Computed values

At the B3LYP level, Sr2ZrSnO6 in #225 (constrained to the Ba2ZrSnO6 lattice) shows a calculated energy gap of 5.9 eV.